Calculated properties

Formula  Symmetry  System  experiment  Theory  Surface formation energy [J/m²]
ordered Sn0.125Ge0.875O2  Pmmm  (010) face  -  r²SCAN  1.26
lanthanum vanadium oxide La3VO6  Cmc21  (221) face  -  r²SCAN  0.79
V2Cr2C3  Cmcm  (001) surface  -  r²SCAN  2.33
scandium iridium oxide Sc3IrO  Cmcm  (132) face  -  r²SCAN+rVV10  1.63
gold silicide AuSi  Pnma  (101) face  -  r²SCAN  0.74
rutile titania  -  (100) face  TiO2 (rutile, P42/mnm): mean surface energy = 2.2 J/m² (anhydrous surface)  r²SCAN  0.92
Zn8Ge4Si4P15N  P1  (2-10) face  -  r²SCAN  0.92
bismuth(III) arsenate (BiAsO4)  I41/a  (001) face  -  r²SCAN+rVV10  0.80